## Sr2AuO2Cl (R-3m)
r2SCAN with spin–orbit coupling results
spin-orbit-induced spin splitting in the valence band: 0.00 meV
α (VB spin splitting): 0.00 eV Å
spin splitting Δ_CB: 0.00 meV
spin-splitting coefficient α_CB: 0.00 eV Å

## Co5 Nb4 Sb5 (I-4)
r2SCAN with spin–orbit coupling results
spin-orbit-induced spin splitting in the valence band: 4 meV
α (VB spin splitting): 0.11 eV Å
spin splitting Δ_CB: 19 meV
spin-splitting coefficient α_CB: 0.19 eV Å

## C36H30N4 (P-1)
r2SCAN with spin–orbit coupling results
spin-orbit-induced spin splitting in the valence band: 0.00 meV
α (VB spin splitting): 0.00 eV Å
spin splitting Δ_CB: 0.00 meV
spin-splitting coefficient α_CB: 0.00 eV Å

## K1 Na2 P1 S4 (I-42m)
r2SCAN with spin–orbit coupling results
spin-orbit-induced spin splitting in the valence band: 0.00 meV
spin splitting Δ_CB: 0.00 meV

## Br6 Mg1 Tl1 Y1 (P-31c)
r2SCAN with spin–orbit coupling results
spin-orbit-induced spin splitting in the valence band: 0.00 meV
α (VB spin splitting): 0.00 eV Å
spin splitting Δ_CB: 0.00 meV
spin-splitting coefficient α_CB: 0.00 eV Å

## Cu2 Ge1 S1 Se2 (Cmc21)
r2SCAN with spin–orbit coupling results
spin-orbit-induced spin splitting in the valence band: 18 meV
α (VB spin splitting): 0.44 eV Å
spin splitting Δ_CB: 18 meV
spin-splitting coefficient α_CB: 0.82 eV Å

## Al10 B12 Ba8 O41 (P-1)
r2SCAN with spin–orbit coupling results
spin-orbit-induced spin splitting in the valence band: 0.00 meV
α (VB spin splitting): 0.00 eV Å
spin splitting Δ_CB: 0.00 meV
spin-splitting coefficient α_CB: 0.00 eV Å

## Ac2 Cl1 I2 N1 (Ibam)
r2SCAN with spin–orbit coupling results
spin-orbit-induced spin splitting in the valence band: 0.00 meV
α (VB spin splitting): 0.00 eV Å
spin splitting Δ_CB: 0.00 meV
spin-splitting coefficient α_CB: 0.00 eV Å

## InSnF3 (Cmcm)
r2SCAN with spin–orbit coupling results
spin-orbit-induced spin splitting in the valence band: 0.00 meV
α (VB spin splitting): 0.00 eV Å
spin splitting Δ_CB: 0.00 meV
spin-splitting coefficient α_CB: 0.00 eV Å

## H3 N1 Na1 O3 P1 (P63)
r2SCAN with spin–orbit coupling results
spin-orbit-induced spin splitting in the valence band: 0.00 meV
spin splitting Δ_CB: 0.00 meV

## Al2 Ba1 O7 Sb2 (R32)
r2SCAN with spin–orbit coupling results
spin-orbit-induced spin splitting in the valence band: 0.00 meV
spin splitting Δ_CB: 9 meV

## Cr2 O7 Rb2 (C2/c)
r2SCAN with spin–orbit coupling results
spin-orbit-induced spin splitting in the valence band: 0.00 meV
α (VB spin splitting): 0.00 eV Å
spin splitting Δ_CB: 0.00 meV
spin-splitting coefficient α_CB: 0.00 eV Å